Relaxed structures from a DFT study of B substituting for Si at the Σ9 (221)[1-10] symmetric tilt grain boundary in diamond-cubic Si

They can include metastable forms and reference structures, such as a clean host or a free molecule. Learned potentials proposed many of the starting structures, and made any amorphous part.

A periodic cell (BSi203, charge -1), relaxed in r2SCAN:
204
Lattice="11.549 0 0 0 11.549 0 0 0 31.0026" pbc="T T T"
Si 2.887 6.936 0.274
Si 6.733 6.935 0.28
Si 10.59 6.936 0.28
Si 0.965 5.619 0.7
Si 4.809 5.619 0.7
Si 8.661 5.624 0.698
Si 8.661 10.036 1.277
Si 0.964 10.051 1.264
Si 4.81 10.051 1.264
Si 2.887 8.787 1.672
Si 6.726 8.78 1.689
Si 10.597 8.78 1.689
Si 6.736 1.538 2.115
Si 10.587 1.538 2.115
Si 2.887 1.559 2.147
Si 0.966 0.334 2.718
Si 4.808 0.334 2.718
Si 8.661 0.329 2.717
Si 0.974 4.841 2.93
Si 4.8 4.841 2.93
Si 8.661 4.842 2.927
Si 6.732 3.55 3.351
Si 2.887 3.557 3.426
Si 10.591 3.55 3.351
Si 2.887 8.035 3.912
Si 6.709 8.033 3.94
Si 10.615 8.033 3.94
Si 8.662 6.756 4.332
Si 0.988 6.713 4.383
Si 4.786 6.713 4.383
Si 8.661 11.214 4.935
Si 0.981 11.252 4.944
Si 4.793 11.252 4.944
Si 2.887 9.937 5.315
Si 6.72 9.951 5.319
Si 10.603 9.951 5.319
Si 6.731 2.887 5.654
Si 10.592 2.887 5.654
Si 2.887 3.105 5.81
Si 8.662 1.635 6.199
Si 1.006 1.688 6.206
Si 4.768 1.688 6.206
Si 1.174 5.937 6.64
Si 4.599 5.937 6.64
Si 8.661 6.073 6.595
B 2.887 4.795 7.024
Si 6.683 4.808 7.017
Si 10.639 4.808 7.017
Si 6.71 9.263 7.546
Si 10.612 9.263 7.545
Si 2.887 9.288 7.558
Si 0.99 7.951 7.916
Si 4.784 7.951 7.916
Si 8.661 8.015 7.936
Si 0.96 0.987 8.468
Si 4.812 0.987 8.468
Si 8.661 0.953 8.469
Si 2.886 11.235 8.9
Si 6.722 11.212 8.897
Si 10.6 11.212 8.897
Si 2.886 4.215 9.04
Si 6.732 4.128 9.285
Si 10.59 4.128 9.285
Si 1.011 2.928 9.804
Si 4.762 2.928 9.803
Si 8.661 2.875 9.845
Si 0.973 7.379 10.178
Si 4.8 7.379 10.178
Si 8.661 7.379 10.182
Si 2.886 6.065 10.512
Si 6.731 6.099 10.562
Si 10.59 6.098 10.561
Si 2.886 10.582 11.175
Si 6.732 10.576 11.175
Si 10.589 10.576 11.175
Si 0.964 9.272 11.588
Si 4.809 9.272 11.588
Si 8.661 9.275 11.591
Si 8.661 2.231 12.149
Si 0.977 2.252 12.115
Si 4.796 2.252 12.114
Si 2.886 0.947 12.573
Si 6.723 0.951 12.561
Si 10.599 0.951 12.561
Si 2.886 5.436 12.749
Si 6.735 5.447 12.784
Si 10.586 5.447 12.784
Si 0.964 4.24 13.383
Si 4.807 4.24 13.383
Si 8.66 4.24 13.388
Si 0.963 8.534 13.831
Si 4.809 8.534 13.831
Si 8.66 8.537 13.834
Si 2.886 7.263 14.219
Si 6.735 7.275 14.243
Si 10.586 7.275 14.243
Si 2.886 0.161 14.801
Si 6.728 0.163 14.794
Si 10.593 0.163 14.794
Si 0.964 10.39 15.222
Si 4.808 10.391 15.222
Si 8.66 10.401 15.214
Si 0.962 4.612 15.743
Si 4.809 4.612 15.743
Si 8.66 4.615 15.748
Si 2.886 5.928 16.156
Si 6.734 5.927 16.167
Si 10.586 5.927 16.167
Si 2.886 1.5 16.733
Si 6.734 1.501 16.729
Si 10.587 1.501 16.728
Si 0.962 2.763 17.142
Si 4.81 2.764 17.142
Si 8.661 2.761 17.141
Si 0.961 10.019 17.584
Si 4.811 10.019 17.584
Si 8.66 10.022 17.578
Si 2.886 11.224 18.192
Si 6.736 11.225 18.189
Si 10.585 11.225 18.189
Si 2.886 6.716 18.387
Si 6.735 6.715 18.394
Si 10.586 6.715 18.394
Si 0.962 8.01 18.822
Si 4.81 8.01 18.822
Si 8.661 8.012 18.82
Si 0.961 3.506 19.387
Si 4.811 3.506 19.387
Si 8.66 3.504 19.387
Si 2.886 4.812 19.804
Si 6.736 4.81 19.807
Si 10.585 4.81 19.807
Si 2.886 0.333 20.413
Si 6.736 0.333 20.411
Si 10.585 0.333 20.411
Si 0.961 1.616 20.803
Si 4.811 1.616 20.803
Si 8.661 1.616 20.804
Si 0.962 8.662 21.129
Si 4.811 8.662 21.129
Si 8.661 8.663 21.128
Si 2.886 9.919 21.695
Si 6.736 9.919 21.694
Si 10.586 9.919 21.694
Si 2.886 5.462 22.083
Si 6.736 5.462 22.085
Si 10.585 5.462 22.085
Si 0.961 6.761 22.526
Si 4.811 6.761 22.526
Si 8.661 6.762 22.526
Si 0.961 2.247 23.052
Si 4.811 2.247 23.051
Si 8.661 2.246 23.052
Si 2.886 3.532 23.452
Si 6.736 3.532 23.453
Si 10.585 3.532 23.453
Si 2.886 10.567 23.977
Si 6.736 10.567 23.977
Si 10.585 10.567 23.977
Si 0.961 0.317 24.419
Si 4.811 0.317 24.419
Si 8.661 0.316 24.421
Si 0.961 7.409 24.809
Si 4.811 7.409 24.809
Si 8.66 7.41 24.81
Si 2.886 8.665 25.373
Si 6.735 8.665 25.375
Si 10.586 8.665 25.375
Si 2.886 4.162 25.701
Si 6.736 4.162 25.701
Si 10.585 4.162 25.701
Si 0.961 5.446 26.091
Si 4.811 5.446 26.091
Si 8.661 5.447 26.092
Si 0.962 0.968 26.698
Si 4.811 0.968 26.698
Si 8.661 0.967 26.7
Si 2.886 2.273 27.118
Si 6.736 2.273 27.118
Si 10.585 2.273 27.118
Si 2.886 9.318 27.68
Si 6.734 9.318 27.682
Si 10.587 9.318 27.682
Si 0.964 10.615 28.113
Si 4.809 10.615 28.114
Si 8.661 10.61 28.113
Si 0.961 6.103 28.312
Si 4.812 6.103 28.312
Si 8.661 6.105 28.314
Si 2.886 7.308 28.917
Si 6.735 7.31 28.922
Si 10.587 7.31 28.922
Si 2.887 3.015 29.364
Si 6.737 3.012 29.364
Si 10.585 3.012 29.364
Si 0.961 4.277 29.773
Si 4.812 4.277 29.773
Si 8.661 4.278 29.773
Si 0.967 11.402 30.343
Si 4.807 11.402 30.343
Si 8.661 11.383 30.346
Si 2.887 1.176 30.778
Si 6.739 1.157 30.759
Si 10.584 1.157 30.759

A periodic cell (BSi203, charge -1), relaxed in r2SCAN:
204
Lattice="11.549 0 0 0 11.549 0 0 0 31.0026" pbc="T T T"
Si 2.884 6.937 0.284
Si 6.736 6.937 0.279
Si 10.588 6.937 0.284
Si 0.961 5.631 0.736
Si 4.81 5.622 0.699
Si 8.662 5.622 0.699
Si 0.961 10.044 1.262
Si 4.798 10.039 1.276
Si 8.674 10.039 1.276
Si 2.871 8.771 1.703
Si 6.736 8.793 1.672
Si 10.601 8.771 1.703
Si 2.882 1.544 2.11
Si 6.736 1.535 2.111
Si 10.59 1.544 2.11
Si 0.962 0.329 2.712
Si 4.806 0.335 2.713
Si 8.666 0.335 2.713
Si 4.806 4.843 2.928
Si 8.665 4.843 2.928
Si 0.961 4.882 2.988
Si 6.736 3.55 3.342
Si 2.874 3.553 3.35
Si 10.597 3.553 3.35
Si 6.736 8.06 3.915
Si 2.842 8.011 3.951
Si 10.63 8.01 3.951
Si 4.808 6.759 4.331
Si 8.664 6.759 4.331
Si 0.962 6.678 4.579
Si 0.961 11.217 4.931
Si 4.796 11.243 4.936
Si 8.675 11.243 4.936
Si 2.888 9.933 5.316
Si 10.584 9.933 5.316
Si 6.736 9.97 5.313
Si 6.736 2.896 5.646
Si 2.859 2.958 5.667
Si 10.613 2.958 5.667
Si 0.962 1.646 6.188
Si 4.787 1.675 6.201
Si 8.685 1.675 6.201
B 0.962 6.09 6.586
Si 4.757 6.076 6.595
Si 8.715 6.076 6.595
Si 6.736 4.81 7.016
Si 2.673 4.946 6.967
Si 10.799 4.946 6.967
Si 2.835 9.241 7.542
Si 10.637 9.241 7.542
Si 6.736 9.304 7.548
Si 0.962 7.799 7.787
Si 4.804 8.023 7.929
Si 8.668 8.023 7.929
Si 0.962 0.984 8.467
Si 4.795 0.969 8.462
Si 8.677 0.969 8.462
Si 2.867 11.201 8.886
Si 6.736 11.24 8.898
Si 10.605 11.201 8.886
Si 2.859 4.173 9.231
Si 10.613 4.173 9.231
Si 6.736 4.129 9.283
Si 0.962 2.901 9.846
Si 4.782 2.901 9.819
Si 8.69 2.901 9.819
Si 0.962 7.377 10.107
Si 4.807 7.381 10.175
Si 8.665 7.381 10.175
Si 2.876 6.102 10.561
Si 6.736 6.1 10.561
Si 10.596 6.102 10.561
Si 2.883 10.577 11.168
Si 6.736 10.583 11.172
Si 10.59 10.576 11.168
Si 0.962 9.258 11.551
Si 4.811 9.275 11.586
Si 8.661 9.275 11.586
Si 0.962 2.237 12.148
Si 4.801 2.244 12.131
Si 8.671 2.244 12.131
Si 2.885 0.94 12.572
Si 10.588 0.94 12.572
Si 6.736 0.955 12.561
Si 2.885 5.449 12.782
Si 6.736 5.447 12.784
Si 10.587 5.449 12.782
Si 0.962 4.242 13.392
Si 4.809 4.242 13.387
Si 8.663 4.242 13.387
Si 0.962 8.531 13.808
Si 4.812 8.536 13.831
Si 8.661 8.536 13.831
Si 2.886 7.275 14.242
Si 6.737 7.274 14.243
Si 10.587 7.275 14.242
Si 2.886 0.156 14.8
Si 6.736 0.166 14.795
Si 10.586 0.156 14.8
Si 0.962 10.385 15.21
Si 4.814 10.394 15.221
Si 8.659 10.394 15.221
Si 4.81 4.614 15.748
Si 8.662 4.614 15.748
Si 0.962 4.616 15.751
Si 2.886 5.931 16.169
Si 6.736 5.927 16.169
Si 10.586 5.931 16.169
Si 2.886 1.498 16.731
Si 6.737 1.501 16.73
Si 10.587 1.498 16.731
Si 0.962 2.762 17.144
Si 4.811 2.761 17.143
Si 8.662 2.761 17.143
Si 0.962 10.012 17.576
Si 4.813 10.018 17.583
Si 8.66 10.018 17.583
Si 2.885 11.22 18.189
Si 6.736 11.224 18.191
Si 10.587 11.22 18.189
Si 2.887 6.713 18.398
Si 6.736 6.713 18.397
Si 10.585 6.713 18.398
Si 0.962 8.008 18.827
Si 4.812 8.009 18.826
Si 8.66 8.009 18.826
Si 0.962 3.502 19.389
Si 4.811 3.502 19.389
Si 8.662 3.502 19.389
Si 2.887 4.808 19.809
Si 6.736 4.807 19.809
Si 10.586 4.808 19.809
Si 2.886 0.328 20.411
Si 6.736 0.33 20.413
Si 10.587 0.328 20.411
Si 0.962 1.613 20.805
Si 4.81 1.612 20.805
Si 8.662 1.612 20.805
Si 0.962 8.66 21.134
Si 4.812 8.661 21.133
Si 8.661 8.661 21.133
Si 2.886 9.916 21.697
Si 6.736 9.917 21.697
Si 10.586 9.916 21.697
Si 2.886 5.458 22.087
Si 6.736 5.457 22.087
Si 10.586 5.458 22.087
Si 0.962 6.756 22.53
Si 4.811 6.757 22.528
Si 8.661 6.757 22.528
Si 0.962 2.243 23.053
Si 4.811 2.243 23.054
Si 8.662 2.243 23.054
Si 2.886 3.528 23.456
Si 6.736 3.528 23.455
Si 10.586 3.528 23.456
Si 2.886 10.564 23.98
Si 6.736 10.565 23.981
Si 10.586 10.564 23.98
Si 0.962 0.314 24.422
Si 4.81 0.314 24.424
Si 8.662 0.314 24.424
Si 0.962 7.402 24.815
Si 4.811 7.404 24.811
Si 8.661 7.404 24.811
Si 2.886 8.66 25.375
Si 6.736 8.661 25.375
Si 10.586 8.66 25.375
Si 2.886 4.159 25.704
Si 6.736 4.159 25.704
Si 10.586 4.159 25.704
Si 0.961 5.441 26.103
Si 4.811 5.442 26.095
Si 8.661 5.442 26.095
Si 0.962 0.965 26.7
Si 4.81 0.965 26.703
Si 8.662 0.965 26.703
Si 2.885 2.272 27.122
Si 6.736 2.27 27.121
Si 10.587 2.272 27.122
Si 2.886 9.311 27.68
Si 6.736 9.313 27.681
Si 10.586 9.311 27.68
Si 0.962 10.607 28.109
Si 4.81 10.606 28.113
Si 8.662 10.606 28.113
Si 0.962 6.096 28.328
Si 4.811 6.099 28.316
Si 8.661 6.099 28.316
Si 2.886 7.306 28.925
Si 6.736 7.305 28.921
Si 10.586 7.306 28.925
Si 2.882 3.014 29.369
Si 6.736 3.006 29.367
Si 10.589 3.014 29.369
Si 0.961 4.279 29.804
Si 4.811 4.272 29.777
Si 8.66 4.272 29.777
Si 0.961 11.389 30.337
Si 4.805 11.382 30.345
Si 8.667 11.382 30.345
Si 6.736 1.145 30.757
Si 2.885 1.156 30.756
Si 10.587 1.156 30.756

A periodic cell (BSi203, charge -1), relaxed in r2SCAN:
204
Lattice="11.549 0 0 0 11.549 0 0 0 31.0026" pbc="T T T"
Si 2.886 6.941 0.289
Si 6.738 6.932 0.279
Si 10.584 6.932 0.279
Si 0.962 5.62 0.699
Si 4.811 5.62 0.699
Si 8.661 5.611 0.705
Si 0.963 10.05 1.258
Si 4.81 10.05 1.258
Si 8.661 10.051 1.256
Si 2.886 8.795 1.692
Si 6.736 8.789 1.668
Si 10.586 8.789 1.668
Si 2.887 1.535 2.106
Si 6.734 1.535 2.113
Si 10.588 1.535 2.113
Si 0.963 0.328 2.717
Si 4.81 0.328 2.717
Si 8.661 0.33 2.716
Si 0.963 4.837 2.928
Si 4.809 4.837 2.928
Si 8.661 4.822 2.939
Si 2.886 3.54 3.352
Si 6.726 3.533 3.369
Si 10.596 3.533 3.369
Si 2.886 8.068 3.949
Si 6.736 8.051 3.914
Si 10.586 8.051 3.914
Si 0.965 6.749 4.332
Si 4.807 6.75 4.332
Si 8.661 6.744 4.328
Si 0.972 11.225 4.938
Si 4.801 11.225 4.938
Si 8.661 11.226 4.938
Si 6.732 9.945 5.325
Si 10.59 9.945 5.325
Si 2.886 9.949 5.392
Si 2.886 2.876 5.653
Si 6.707 2.876 5.681
Si 10.615 2.876 5.681
Si 8.661 1.648 6.216
Si 0.989 1.605 6.268
Si 4.784 1.605 6.268
Si 0.981 6.125 6.613
Si 4.792 6.125 6.613
Si 8.661 6.085 6.602
Si 2.886 4.793 7.033
Si 6.72 4.807 7.038
Si 10.602 4.807 7.038
Si 6.729 9.302 7.57
Si 10.592 9.302 7.57
Si 2.886 9.524 7.712
Si 8.661 8.022 7.952
Si 1.012 8.083 7.958
Si 4.76 8.083 7.958
Si 1.174 0.831 8.532
Si 4.599 0.831 8.532
Si 8.661 0.966 8.484
B 2.886 11.235 8.914
Si 6.683 11.249 8.905
Si 10.638 11.249 8.906
Si 2.886 4.13 9.311
Si 6.712 4.101 9.299
Si 10.61 4.101 9.299
Si 0.988 2.819 9.833
Si 4.785 2.819 9.833
Si 8.661 2.88 9.854
Si 0.96 7.39 10.184
Si 4.813 7.391 10.184
Si 8.661 7.353 10.187
Si 2.886 6.107 10.569
Si 6.721 6.081 10.564
Si 10.601 6.081 10.564
Si 2.886 10.646 10.922
Si 6.732 10.565 11.169
Si 10.589 10.565 11.169
Si 1.005 9.312 11.55
Si 4.767 9.312 11.55
Si 8.661 9.264 11.585
Si 0.973 2.223 12.15
Si 4.799 2.223 12.15
Si 8.661 2.224 12.158
Si 2.886 0.894 12.512
Si 6.731 0.931 12.572
Si 10.591 0.931 12.572
Si 2.886 5.446 12.788
Si 6.73 5.439 12.787
Si 10.591 5.439 12.787
Si 0.965 4.231 13.391
Si 4.807 4.231 13.39
Si 8.661 4.239 13.39
Si 8.661 8.531 13.828
Si 0.977 8.553 13.797
Si 4.796 8.553 13.797
Si 2.886 7.281 14.238
Si 6.723 7.284 14.224
Si 10.599 7.284 14.224
Si 2.886 0.143 14.764
Si 6.735 0.152 14.801
Si 10.586 0.152 14.801
Si 0.964 10.386 15.216
Si 4.809 10.386 15.216
Si 8.661 10.387 15.222
Si 0.963 4.62 15.748
Si 4.81 4.62 15.747
Si 8.661 4.63 15.746
Si 2.886 5.936 16.166
Si 6.73 5.942 16.158
Si 10.592 5.942 16.158
Si 2.886 1.497 16.698
Si 6.737 1.503 16.725
Si 10.585 1.503 16.725
Si 0.965 2.761 17.134
Si 4.808 2.761 17.134
Si 8.661 2.77 17.135
Si 0.962 10.019 17.577
Si 4.811 10.019 17.577
Si 8.661 10.02 17.582
Si 2.886 11.229 18.175
Si 6.735 11.226 18.186
Si 10.586 11.226 18.186
Si 2.886 6.718 18.394
Si 6.735 6.718 18.39
Si 10.587 6.718 18.39
Si 0.962 8.013 18.822
Si 4.811 8.013 18.822
Si 8.661 8.011 18.822
Si 0.963 3.503 19.38
Si 4.809 3.503 19.38
Si 8.661 3.506 19.382
Si 2.886 4.81 19.803
Si 6.735 4.81 19.799
Si 10.587 4.81 19.799
Si 2.886 0.334 20.4
Si 6.736 0.333 20.408
Si 10.586 0.333 20.408
Si 0.963 1.616 20.798
Si 4.811 1.616 20.798
Si 8.661 1.617 20.799
Si 0.962 8.665 21.128
Si 4.811 8.664 21.128
Si 8.661 8.663 21.128
Si 2.886 9.922 21.688
Si 6.736 9.92 21.692
Si 10.585 9.92 21.692
Si 2.886 5.461 22.081
Si 6.735 5.461 22.079
Si 10.587 5.461 22.079
Si 0.962 6.761 22.522
Si 4.811 6.761 22.522
Si 8.661 6.76 22.521
Si 0.962 2.247 23.047
Si 4.811 2.247 23.047
Si 8.661 2.248 23.047
Si 2.886 3.532 23.449
Si 6.735 3.532 23.448
Si 10.586 3.532 23.448
Si 2.886 10.568 23.972
Si 6.736 10.567 23.975
Si 10.586 10.567 23.975
Si 0.962 0.317 24.415
Si 4.811 0.317 24.415
Si 8.661 0.318 24.416
Si 0.962 7.408 24.805
Si 4.811 7.408 24.805
Si 8.661 7.407 24.805
Si 2.886 8.665 25.369
Si 6.736 8.664 25.37
Si 10.585 8.664 25.37
Si 2.886 4.163 25.698
Si 6.735 4.163 25.698
Si 10.587 4.163 25.697
Si 0.962 5.447 26.091
Si 4.81 5.447 26.091
Si 8.661 5.445 26.088
Si 0.962 0.968 26.693
Si 4.811 0.968 26.693
Si 8.661 0.969 26.694
Si 2.886 2.273 27.113
Si 6.736 2.273 27.113
Si 10.586 2.273 27.113
Si 2.886 9.316 27.676
Si 6.737 9.315 27.677
Si 10.585 9.315 27.677
Si 0.961 10.611 28.105
Si 4.812 10.611 28.105
Si 8.661 10.612 28.105
Si 0.963 6.105 28.313
Si 4.81 6.105 28.313
Si 8.661 6.101 28.311
Si 2.886 7.312 28.926
Si 6.737 7.307 28.919
Si 10.585 7.307 28.919
Si 2.886 3.014 29.358
Si 6.735 3.014 29.359
Si 10.587 3.014 29.359
Si 0.963 4.278 29.771
Si 4.81 4.277 29.771
Si 8.661 4.275 29.772
Si 0.962 11.394 30.333
Si 4.811 11.394 30.333
Si 8.661 11.397 30.333
Si 2.886 1.16 30.75
Si 6.735 1.161 30.754
Si 10.587 1.161 30.754

A periodic cell (BSi203, charge -1), relaxed in r2SCAN:
204
Lattice="11.549 0 0 0 11.549 0 0 0 31.0026" pbc="T T T"
Si 2.886 6.946 0.299
Si 6.735 6.937 0.277
Si 10.586 6.937 0.277
Si 0.963 5.624 0.699
Si 4.809 5.624 0.699
Si 8.661 5.622 0.695
Si 0.966 10.047 1.263
Si 4.806 10.047 1.263
Si 8.661 10.049 1.261
Si 2.886 8.795 1.713
Si 6.734 8.79 1.672
Si 10.587 8.79 1.672
Si 2.886 1.526 2.115
Si 6.722 1.52 2.131
Si 10.6 1.52 2.131
Si 0.978 0.306 2.744
Si 4.794 0.306 2.744
Si 8.661 0.328 2.72
Si 0.964 4.842 2.926
Si 4.808 4.842 2.926
Si 8.661 4.834 2.92
Si 2.886 3.54 3.346
Si 6.731 3.544 3.346
Si 10.59 3.544 3.346
Si 6.732 8.052 3.917
Si 10.59 8.052 3.917
Si 2.886 8.088 3.978
Si 8.661 6.748 4.323
Si 0.972 6.751 4.333
Si 4.8 6.751 4.333
Si 8.661 11.229 4.941
Si 1.006 11.18 4.969
Si 4.766 11.18 4.969
Si 6.732 9.95 5.325
Si 10.59 9.95 5.325
Si 2.886 2.885 5.648
Si 2.886 9.87 5.571
Si 6.722 2.909 5.652
Si 10.6 2.909 5.652
Si 0.96 1.625 6.202
Si 4.812 1.625 6.202
Si 8.661 1.663 6.203
Si 8.661 6.095 6.6
Si 0.989 6.159 6.623
Si 4.783 6.159 6.623
Si 2.886 4.806 7.017
Si 6.711 4.831 7.031
Si 10.611 4.831 7.031
B 2.886 9.303 7.548
Si 6.679 9.284 7.56
Si 10.642 9.284 7.56
Si 8.661 8.037 7.941
Si 1.178 8.173 7.902
Si 4.595 8.173 7.902
Si 1.01 0.919 8.463
Si 4.762 0.919 8.463
Si 8.661 0.98 8.473
Si 2.886 11.013 8.747
Si 6.73 11.233 8.893
Si 10.592 11.233 8.893
Si 2.886 4.141 9.295
Si 6.72 4.126 9.292
Si 10.602 4.126 9.292
Si 0.981 2.851 9.837
Si 4.792 2.851 9.837
Si 8.661 2.89 9.849
Si 0.987 7.416 10.124
Si 4.786 7.417 10.124
Si 8.661 7.371 10.174
Si 6.707 6.117 10.537
Si 10.615 6.117 10.537
Si 2.886 6.114 10.567
Si 2.886 10.565 11.1
Si 6.732 10.573 11.169
Si 10.59 10.573 11.169
Si 0.972 9.27 11.582
Si 4.801 9.27 11.582
Si 8.661 9.27 11.584
Si 0.966 2.225 12.147
Si 4.807 2.225 12.147
Si 8.661 2.235 12.152
Si 2.887 0.915 12.54
Si 6.736 0.936 12.574
Si 10.586 0.936 12.574
Si 2.886 5.447 12.783
Si 6.723 5.458 12.765
Si 10.599 5.458 12.765
Si 0.963 4.238 13.384
Si 4.809 4.238 13.384
Si 8.661 4.259 13.366
Si 0.964 8.534 13.827
Si 4.809 8.534 13.827
Si 8.661 8.532 13.829
Si 2.887 7.273 14.245
Si 6.733 7.275 14.239
Si 10.589 7.274 14.239
Si 2.886 0.146 14.783
Si 6.736 0.152 14.803
Si 10.586 0.152 14.803
Si 0.962 10.386 15.222
Si 4.811 10.386 15.222
Si 8.661 10.386 15.224
Si 0.961 4.613 15.745
Si 4.812 4.613 15.745
Si 8.661 4.617 15.733
Si 2.886 5.926 16.168
Si 6.736 5.928 16.163
Si 10.586 5.928 16.163
Si 2.887 1.496 16.714
Si 6.737 1.498 16.729
Si 10.586 1.498 16.729
Si 0.963 2.759 17.138
Si 4.81 2.759 17.138
Si 8.661 2.764 17.132
Si 0.962 10.017 17.583
Si 4.811 10.017 17.583
Si 8.661 10.016 17.585
Si 2.886 11.224 18.185
Si 6.736 11.222 18.191
Si 10.586 11.222 18.191
Si 2.886 6.713 18.395
Si 6.736 6.713 18.392
Si 10.586 6.713 18.392
Si 0.962 8.008 18.824
Si 4.811 8.008 18.824
Si 8.661 8.008 18.825
Si 0.963 3.502 19.384
Si 4.81 3.502 19.384
Si 8.661 3.504 19.381
Si 2.886 4.808 19.807
Si 6.736 4.807 19.804
Si 10.586 4.807 19.804
Si 2.886 0.332 20.408
Si 6.736 0.331 20.412
Si 10.586 0.332 20.412
Si 0.962 1.615 20.803
Si 4.811 1.615 20.803
Si 8.661 1.616 20.801
Si 0.961 8.662 21.13
Si 4.811 8.661 21.13
Si 8.661 8.661 21.131
Si 2.886 9.919 21.692
Si 6.736 9.918 21.695
Si 10.585 9.918 21.695
Si 2.886 5.46 22.085
Si 6.736 5.459 22.084
Si 10.586 5.459 22.084
Si 0.961 6.759 22.526
Si 4.811 6.759 22.526
Si 8.661 6.758 22.525
Si 0.962 2.246 23.051
Si 4.811 2.246 23.051
Si 8.661 2.247 23.051
Si 2.886 3.531 23.454
Si 6.735 3.531 23.455
Si 10.586 3.531 23.455
Si 2.886 10.566 23.977
Si 6.736 10.567 23.978
Si 10.585 10.567 23.978
Si 0.961 0.317 24.42
Si 4.811 0.317 24.42
Si 8.661 0.318 24.42
Si 0.961 7.408 24.809
Si 4.811 7.408 24.809
Si 8.661 7.407 24.808
Si 2.886 8.664 25.373
Si 6.736 8.664 25.373
Si 10.585 8.664 25.373
Si 2.886 4.162 25.702
Si 6.734 4.162 25.704
Si 10.587 4.162 25.704
Si 0.963 5.447 26.095
Si 4.809 5.447 26.095
Si 8.661 5.445 26.091
Si 0.961 0.968 26.698
Si 4.811 0.968 26.698
Si 8.661 0.969 26.699
Si 2.886 2.273 27.119
Si 6.735 2.273 27.122
Si 10.586 2.273 27.122
Si 2.886 9.316 27.68
Si 6.737 9.317 27.68
Si 10.585 9.317 27.68
Si 0.961 10.611 28.11
Si 4.811 10.611 28.11
Si 8.661 10.614 28.112
Si 0.965 6.107 28.317
Si 4.808 6.107 28.317
Si 8.661 6.101 28.312
Si 2.886 7.316 28.934
Si 6.736 7.308 28.919
Si 10.585 7.308 28.919
Si 2.886 3.014 29.365
Si 6.733 3.012 29.37
Si 10.588 3.012 29.37
Si 0.963 4.279 29.775
Si 4.809 4.279 29.775
Si 8.661 4.275 29.773
Si 0.964 11.392 30.339
Si 4.808 11.392 30.339
Si 8.661 11.399 30.342
Si 2.886 1.159 30.759
Si 6.73 1.158 30.768
Si 10.591 1.158 30.768
